{"compound": "the reaction CCCHO* → CHCC* + O* on Mo(111)", "method": "r²SCAN+rVV10//rev-vdW-DF2", "remark": "not checked against measurements", "reaction energy E_rxn, non-interacting separate adsorbates [eV]": -0.93}